compound & symmetry & system & method & remark & result \\
\hline
FeSi-type RuSi & P213, #198 & interstitial C (C_i), each chemical potential set to the energy per atom of the pure element & HSE06 & an unsure finite-size correction; a lower state may be missing; not checked against measurements & midgap formation energy 4.39 eV; favored charge state for the Fermi level at the gap center 0.00 e; formation energy at the VBM for charge state +2 3.95 eV; formation energy at the VBM for charge state 0 4.39 eV \\
AlH(CH3)Br(a) → AlHBr(a) + CH3(a), Al3Sc(111), Al/Sc termination & - & - & r2SCAN+rVV10//rev-vdW-DF2 & the same calculation in rev-vdW-DF2 missed its lab check & barrier height from the adsorbed reactant to the transition state 0.84 eV; apparent activation barrier, referenced to the gas-phase reactant -1.12 eV \\